DFT results

- Nb2TaMo3W3 (Cm): PET-OMat-S (machine-learned potential) average volume per atom 16.6 Å3/atom
- orthorhombic Ca4MgTe5 (Immm): optB88-vdW average volume per atom 31.4 Å3/atom